Simulation summary

Task: estimate the r²SCAN result for Ca2CuO2Cl2 [I4/mmm] (at 300 K).
Answer: median speed (heat carriers along the worst direction) 1.6 km/s and median lifetime (heat carriers along the worst direction) 1.6 ps

Q: What does r²SCAN give for schafarzikite-type MgSb2O4?
A: The Frohlich coupling (hole) is 3.1 and the Frohlich coupling (electron) is 2.5.

Q: What does r²SCAN+rVV10 give for monoclinic cobalt(II) sulfide (CoS) [C2/m, monoclinic] (evaluated at temperature T = 300 K)?
A: The cubic forces at classical thermal displacements percent of harmonic is 23, the four phonon percent of heat carrying phonons scattering is 7 and the tunnelling percent of conductivity is 1.

Task: estimate the r²SCAN result for ST12 germanium (remark: without LO-TO splitting).
Answer: highest zone-center phonon frequency 285 cm⁻¹
As measured, Ge (diamond, Fd-3m) has a highest zone-centre phonon of 300.7 cm⁻¹ (single crystal, 298 K, Raman scattering).

Q: What does HSE06 with spin–orbit coupling give for holes in monoclinic TiPO4F [C2/c, monoclinic]?
A: The Seebeck coefficient at 300 K (doping 1e+18 per cm³) is 748 μV/K, the Seebeck coefficient at 300 K (doping 1e+19 per cm³) is 549 μV/K, the Seebeck coefficient at 300 K (doping 1e+20 per cm³) is 353 μV/K and the Seebeck coefficient at 300 K (doping 1e+21 per cm³) is 169 μV/K.

Task: estimate the r²SCAN+rVV10 result for cubic Cr2AgTe4 [Fd-3m, cubic].
Answer: rms displacement along one axis at 298 K (Ag) 0.121 Å, rms displacement along one axis at 298 K (Cr) 0.105 Å and rms displacement along one axis at 298 K (Te) 0.106 Å

Q: What does r²SCAN+rVV10 give for BaSnOTe [Pnma] (at 600 K)?
A: The frequency below which heat is carried in 100 nm grains (50%) is 35 cm-1 and the frequency below which heat is carried in 100 nm grains (90%) is 99 cm-1.

Q: What does r²SCAN+rVV10 and r²SCAN give for orthorhombic SrTeSe2 [Pmn2_1, orthorhombic]?
A: The largest shear thickness coupling k2 is 5.9 %, the largest clamped film e31f is 1.15 C/m² and the largest harvesting figure is 6.1 GPa.